Simulation summary

formula	symmetry	theory	plasma energy [eV]	r.m.s. Fermi speed [×10⁵ m/s]	resistivity–mean free path product (ρλ) [×10⁻¹⁶ Ω m²]	minimum plasma frequency [eV]	largest principal plasma frequency [eV]	ρλ along the most favorable axis [×10⁻¹⁶ Ω m²]
Ba2Pd3	#64	DFT-r2SCAN	2.12	4.39	52.8	1.67	2.40	45.8